Calculated properties

OH-terminated amorphous SiO2 (4.1 OH nm⁻²), reaction O-H* + HfCp2Cl2 → O-Hf(C5H5)Cl2* + CpH (HfCp2Cl2 = dichlorobis(cyclopentadienyl)hafnium) at a full inhibitor layer of acetic acid (bound by AcOH + OH* → C2H3O2* + H2O; 3.4 per nm²), less one molecule per cell,, in-plane cell area 1.45 nm², pressure of the gas 10 Pa
functional: transition-state theory on HSE06-D3(BJ)//r²SCAN+rVV10
remark: not checked against measurements; one patch of a glass that a learned potential made; the slab has a lower form; with estimated vibrations
base-10 logarithm of the unimolecular rate constant from the adsorbed state in s⁻¹ at 250 °C: -7.0